Computed values

Task: estimate the HSE06 result for a (110)-oriented slab of CrIr4 (about 8 Å thick ({210} on the underlying cubic axes), with Co for the outermost Ir).
Answer: total magnetic moment per atom 1.04 μB per atom

Task: estimate the r2SCAN result for Se on the S site (Se_S) (next to 6 Hf) in HfZrCS (P-6m2) (1 in 8).
Answer: D(E) averaged from about 0.4 eV below to about 0.4 eV above EF 0.212 states/eV per atom

Q: What does PBEsol give for a (010) film of Ag2SnSe3 (about 13 Å thick ({110} on the underlying cubic axes))?
A: The D(E) averaged from about 0.2 eV below to about 0.2 eV above EF is 0.084 states/eV per atom.

Task: estimate the r2SCAN+D3(BJ) result for the (11-20) surface of ZnGaAsS (R3m) (5.9 Å film).
Answer: E_vac − E_CBM 4.28 eV

Q: What does r2SCAN give for VZn2CdGa3 (C2/m)?
A: The mean separation ⟨d⟩ between zinc and its 10 closest neighbors is 2.752 Å and the mean separation ⟨d⟩ between cadmium and its 10 closest neighbors is 2.764 Å.

Q: What does HSE06 give for the (100) surface of Fe2Pd3Ni (C2/m) (7.9 Å film)?
A: The computed band-gap energy is 0.00 eV.

Q: What does LDA give for the (110) surface of MgNi2Ga (P4/mmm) (4.1 Å film) (remark: doubtful: it includes the strain energy of another functional's geometry)?
A: The E_surf is 1.49 J/m^2.

Task: estimate the HSE06 result for a neutral Se-site vacancy (V_Se) (site 3 of 3) in a sheet of Hf2Pt2S3Se5 (36-atom cell) (remark: doubtful).
Answer: E_vac − E_CBM 5.44 eV

Task: estimate the vdW-DF2 result for MgYNi2Ga2 (P-3m1).
Answer: D(E) averaged from about 0.2 eV below to about 0.2 eV above EF 0.635 states/eV per atom

Q: What does BEEF-vdW give for Zn substituting for Cu in 2H-CuAlO2 (P63/mmc) (1 in 8) (remark: doubtful: it includes the strain energy of another functional's geometry)?
A: The ΔE_sub is 0.70 eV.

Q: What does PET-OMat-S (machine-learned potential) give for a neutral Ga antisite on the In site (Ga_In) (site 2 of 3) in In2GaPAs2 (P1) (36-atom cell, from the pure elements)?
A: The energy of formation is -0.13 eV.

Task: estimate the PBEsol result for Zr on the Nb site (Zr_Nb) in Ti3Nb2Ru5 (P-1) (1 in 6).
Answer: D(E) averaged from about 0.4 eV below to about 0.4 eV above EF 0.601 states/eV per atom

Q: What does SevenNet-l3i5 (machine-learned potential) give for KRb2Ag3O6 (P2/m)?
A: The S-wave velocity of the polycrystalline material is 1.847 km s⁻¹ and the ΘD (elastic) is 233.8 K.

Q: What does r2SCAN give for Sc on the Y site (Sc_Y) in YIr2GaSi (P4/nmm) (1 in 8)?
A: The a-axis length is 4.046 Å, the lattice parameter c is 10.37 Å, the average distance from the dopant site to its 16 nearest neighbors is 3.159 Å and the ΔV_atom/V_atom is -0.783 %.

Task: estimate the optB86b-vdW result for Fe substituting for Pd (site 1 of 3) in Pd3CuSe6 (R3) (1 in 12).
Answer: D(E) averaged from about 0.4 eV below to about 0.4 eV above EF 0.503 states/eV per atom

Q: What does HSE06 give for a CrPd4(1 1 0) slab (I4/m) (4.3 Å film) (remark: not the ground state)?
A: The D(E) averaged from about 0.2 eV below to about 0.2 eV above EF is 0.324 states/eV per atom, the spin polarization near EF is 55.90 % and the largest atomic spin magnetic moment is 3.585 μB.

Task: estimate the optB88-vdW result for Cd on the In site (Cd_In) (next to 4 P) in AgIn3P2Se2 (P-4m2) (1 in 12) (remark: doubtful: it includes the strain energy of another functional's geometry).
Answer: ΔE_sub 0.57 eV

Task: estimate the PET-OMat-S (machine-learned potential) result for Ca2Pd2In3 (C2/m).
Answer: Hill-averaged shear modulus GH 24.74 GPa, Hill Young's modulus EH 64.90 GPa, Poisson's ratio (Hill) 0.312, longitudinal wave speed cL in a polycrystal 3.756 km s⁻¹, S-wave velocity of the polycrystalline material 1.964 km s⁻¹ and ΘD (elastic) 228.1 K

Task: estimate the BEEF-vdW result for a neutral Cs-site vacancy (V_Cs) in Cs2TlCl5 (I4mm) (32-atom cell).
Answer: cell spin magnetic moment 0.999 μB and largest atomic spin magnetic moment 0.057 μB

Q: What does HSE06 give for HfTa2Co4Ge2Si2 (Immm) (remark: doubtful: it includes the strain energy of another functional's geometry)?
A: The energy of mixing ΔE_mix (reference states: Ta3Co4Ge2Si2 and Hf3Co4Ge2Si2, both in space group Immm) is -17.48 meV/atom.

Task: estimate the HSE06 result for a neutral La vacancy in La2Cu3MnGe4 (P-4m2) (30-atom cell).
Answer: D(E) averaged from about 0.4 eV below to about 0.4 eV above EF 0.317 states/eV per atom, spin polarization near EF 10.38 %, cell spin magnetic moment 11.98 μB and largest atomic spin magnetic moment 4.184 μB

Q: What does PBEsol give for a Li2TlMnBr6(1 0 0) slab (P-1) (5.2 Å film)?
A: The E_vac − EF is 5.41 eV.

Task: estimate the r2SCAN result for a HfW2TiO8(0 0 1) slab (Immm) (10.3 Å film).
Answer: mean nearest-neighbour distance 1.963 Å, slab thickness between the outermost nuclei 10.01 Å and minimum distance between any two atoms 1.857 Å

Task: estimate the HSE06 result for Y2MnPt3Al4 (P-4m2).
Answer: D(E) averaged from about 0.4 eV below to about 0.4 eV above EF 0.485 states/eV per atom, spin polarization near EF -1.69 % and largest atomic spin magnetic moment 4.146 μB